Computed values

DFT-r2SCAN run on Bi8In3IrTa3SbO28 [P1], (011) slab (remark: may be polar) finished: surface energy = 0.87 J/m2
r2SCAN+rVV10 run on ZnIn4Al2SiP8 [P2], (120) slab finished: surface energy = 0.98 J/m2
r2SCAN+U+rVV10 run on Cu2V4O11 [C2/m], (111) surface (remark: perhaps lowered by a distortion) finished: surface energy = 0.61 J/m2
r2SCAN+rVV10 run on Sn3Ta2NbSe6 [P63], (0001) surface finished: surface energy = 0.40 J/m2